Computed values

* CH3CH2OH on F-precovered Ru(0001) (11.8 F/nm²), 1.02 nm² of surface per periodic cell: r2SCAN+rVV10//rev-vdW-DF2 (remark: the same calculation in rev-vdW-DF2 missed its lab check on clean surfaces) energy of adsorption (negative = exothermic) -1.65 eV, adsorption energy relative to that on the clean surface (positive = destabilized) -0.64 eV
* Rh(EtCp)(chd) adsorbed on Rh(211) precovered with 7.9 O per nm², 1.78 nm² cell, chd: 1,3-cyclohexadiene: RPBE//rev-vdW-DF2 (remark: the same calculation in rev-vdW-DF2 missed its lab check on clean surfaces; the layer rearranges into a higher form than its reference, and a lower one may exist; an adsorbate's ring lies on the surface, and has nearly left its metal) energy of adsorption (negative = exothermic) 1.65 eV, adsorption energy relative to that on the clean surface (positive = destabilized) 2.09 eV
* CH3 on Ir(211) with 9.1 preadsorbed CO per nm², 1.09 nm² of surface per periodic cell: RPBE//rev-vdW-DF2 (remark: the same calculation in rev-vdW-DF2 missed its lab check on clean surfaces) energy of adsorption (negative = exothermic) -0.90 eV, adsorption energy relative to that on the clean surface (positive = destabilized) 1.28 eV